Computed values

With RPBE-D3//r2SCAN+rVV10, we obtain for ZrCl4 adsorbed on the (0001) face of β-Si3N4 carrying 6.0 × 10¹⁴ cm⁻² OH and 6.0 × 10¹⁴ cm⁻² NH (associative (non-dissociative) adsorption at 0.67 nm⁻²) (remark: not checked against measurements; the surface is metastable, as it has a lower form; a bond of the surface opens) an electronic adsorption energy ΔE_ads, exothermic negative of -1.09 eV.

With r2SCAN+rVV10, we obtain for benzene adsorbed on α-cristobalite SiO2(101) with 4.9 single silanols per nm² (associative (non-dissociative) adsorption at 0.61 nm⁻²) (remark: this method missed its lab check) an electronic adsorption energy ΔE_ads, exothermic negative of -0.54 eV.

Calculations on OH on the unpassivated (111) face of bixbyite-phase In2O3 (associative (non-dissociative) adsorption at 0.56 nm⁻²) with r2SCAN+rVV10 (remark: not checked against measurements) yield an electronic adsorption energy ΔE_ads, exothermic negative of -1.84 eV.

Calculations on acetylacetone (enol) adsorbed on hydroxylated wurtzite ZnO(0001), with 5.6 bridging OH per nm² (associative (non-dissociative) adsorption at 0.92 nm⁻²) with RPBE-D3//r2SCAN+rVV10 (remark: not checked against measurements; the slab has an unscreened polarization field; at best metastable, as a reacted form is lower in r2SCAN+rVV10; a bond of the surface opens) yield an electronic adsorption energy ΔE_ads, exothermic negative of -1.27 eV.

With HSE06-D3//r2SCAN+rVV10, we obtain for Zr(NMe2)4 adsorbed on Si(100)-(2×1), with one F on each dimer atom (associative (non-dissociative) adsorption at 0.85 nm⁻²) (remark: not checked against measurements; at best metastable, as a reacted form is lower in r2SCAN+rVV10) an electronic adsorption energy ΔE_ads, exothermic negative of -1.44 eV.

With ωB97M-V//r2SCAN+rVV10, we obtain for hexane adsorbed on hydroxylated α-Al2O3(0001), with 15.3 bridging OH per nm² (associative (non-dissociative) adsorption at 0.73 nm⁻²) (remark: not checked against measurements) an electronic adsorption energy ΔE_ads, exothermic negative of -0.66 eV.

With RPBE-D3//r2SCAN+rVV10, we obtain for SiH3(NiPr2) on am-InGaZnO4 with a surface OH concentration of 6.9×10¹⁴ cm⁻² (associative (non-dissociative) adsorption at 0.86 nm⁻²) (remark: not checked against measurements; one small patch, and a learned potential made the glass; the surface is metastable, as it has a lower form) an electronic adsorption energy ΔE_ads, exothermic negative of -0.86 eV.

Calculations on SiH2I2 adsorbed on Si-terminated Mo3Si(110) with RPBE//rev-vdW-DF2 (remark: the same calculation in rev-vdW-DF2 missed its lab check; some starts fell apart, so it may be short-lived) yield an adsorbate binding energy (negative = attractive) of -0.91 eV and an energy of formation from HI(g), SiH4(g) and H2(g) of -2.13 eV.

Calculations on Ru(chd)(CO)3 adsorbed on Ru(0001) precovered with 7.5 CO per nm² (1.59 nm² cell, chd: 1,3-cyclohexadiene) with r2SCAN+rVV10//rev-vdW-DF2 (remark: the same calculation in rev-vdW-DF2 missed its lab check on clean surfaces) yield an adsorbate binding energy (negative = attractive) of -4.01 eV and an adsorption energy relative to that on the clean surface (positive = destabilized) of 0.38 eV.

Calculations on CHF3 on clean NiAl(110) (associative (non-dissociative) adsorption at 1.08 nm⁻²) with r2SCAN+rVV10 (remark: this method missed its lab check) yield an electronic adsorption energy ΔE_ads, exothermic negative of -0.21 eV.

Calculations on enol-Hacac adsorbed on clean GaAs(110) (associative (non-dissociative) adsorption at 0.74 nm⁻²) with ωB97M-V//r2SCAN+rVV10 (remark: the same calculation in r2SCAN+rVV10 missed its lab check) yield an electronic adsorption energy ΔE_ads, exothermic negative of -1.17 eV.

Calculations on SiI3N(CH3)2 adspecies on the Si termination of TaSi2(10-12) with rev-vdW-DF2 (remark: this method missed its lab check) yield an adsorbate binding energy (negative = attractive) of -0.95 eV and a ΔE_form against gas-phase CH4, NH3, SiH4, HI and H2 of -1.61 eV.

With rev-vdW-DF2, we obtain for acetic acid adsorbed on bare CoSi2(111), ending in a Si-Co-Si trilayer (associative (non-dissociative) adsorption at 0.91 nm⁻²) (remark: not checked against measurements; at best metastable, as a reacted form is lower in r2SCAN+rVV10) an electronic adsorption energy ΔE_ads, exothermic negative of -0.82 eV.

With RPBE-D3//r2SCAN+rVV10, we obtain for 3-hexyne adsorbed on hydroxylated monoclinic ZrO2(-111), with 4.5 bridging OH per nm² (associative (non-dissociative) adsorption at 0.75 nm⁻²) (remark: not checked against measurements) an electronic adsorption energy ΔE_ads, exothermic negative of -0.81 eV.

With RPBE-D3//r2SCAN+rVV10, we obtain for TiCl4 on a clean germanium (100) surface, p(2×2) reconstruction with asymmetric (buckled) dimers (associative (non-dissociative) adsorption at 0.78 nm⁻²) (remark: the same calculation in r2SCAN+rVV10 missed its lab check) an electronic adsorption energy ΔE_ads, exothermic negative of -0.84 eV.

Calculations on TiCl4 on clean TiN(100) (associative (non-dissociative) adsorption at 0.86 nm⁻²) with vdW-DF2 (remark: the same calculation in r2SCAN+rVV10 missed its lab check) yield an electronic adsorption energy ΔE_ads, exothermic negative of -3.28 eV.

Calculations on AlCl3/α-MoO3(010) (clean surface) (associative (non-dissociative) adsorption at 0.77 nm⁻²) with r2SCAN+rVV10 (remark: not checked against measurements; counts from the monomer, though the vapour can be largely dimers) yield an electronic adsorption energy ΔE_ads, exothermic negative of -1.10 eV.

Calculations on Al[N(CH3)2]3 adsorbate on CoAl(110) with mixed Al/Co termination with r2SCAN+rVV10//rev-vdW-DF2 (remark: the same calculation in rev-vdW-DF2 missed its lab check; the slab's lower magnetic state isn't used) yield an adsorbate binding energy (negative = attractive) of -2.65 eV and a ΔE_form (ref. Al(s), CH4(g), NH3(g), H2(g)) of 3.07 eV.

With rev-vdW-DF2, we obtain for Co(CO)3(NO) adsorbed on Ir(111), with a quarter layer of O in fcc hollows (2×2) (coverage 0.98 per nm², intact) (remark: not checked against measurements; partly dissociated, with a bond stretched by over 18%; at best metastable, as a reacted form is lower in r2SCAN+rVV10) an electronic adsorption energy ΔE_ads, exothermic negative of -1.70 eV.

Calculations on NCCHO adsorbed on Cu(111) with optB88-vdW//rev-vdW-DF2 (remark: the same calculation in rev-vdW-DF2 missed its lab check) yield an adsorbate binding energy (negative = attractive) of -0.69 eV and a formation energy with NH3(g), CH4(g), H2O(g) and H2(g) as reference species of 4.96 eV.

Calculations on CH3CH(CH3)OH* on TiSi2(131) (C54 phase, Si/Ti termination, cell with a < b < c) with r2SCAN+rVV10//rev-vdW-DF2 (remark: the same calculation in rev-vdW-DF2 missed its lab check) yield an adsorbate binding energy (negative = attractive) of -1.60 eV and an energy of formation from CH4(g), H2O(g) and H2(g) of 0.78 eV.

With RPBE//rev-vdW-DF2, we obtain for Mo(CH2CHCH2)Cp(CO)2 adsorbed on Mo(321) (remark: the same calculation in rev-vdW-DF2 missed its lab check; some starts fell apart, so it may be short-lived) an adsorbate binding energy (negative = attractive) of -2.35 eV and a ΔE_form (ref. Mo(s), CH4(g), H2O(g), H2(g)) of 11.36 eV.

With RPBE-D3//r2SCAN+rVV10, we obtain for Hf(NMe2)4 adsorbed on a free sheet of graphene (associative (non-dissociative) adsorption at 0.77 nm⁻²) (remark: not checked against measurements) an electronic adsorption energy ΔE_ads, exothermic negative of -0.67 eV.

Calculations on Sc(acac)3 adsorbed on Al/Sc-terminated Al3Sc(111) precovered with 1.5 acac per nm² (2.03 nm² cell, acac: acetylacetonate) with rev-vdW-DF2 (remark: this method missed its lab check on clean surfaces) yield an adsorbate binding energy (negative = attractive) of -2.43 eV and an adsorption energy relative to that on the clean surface (positive = destabilized) of 0.49 eV.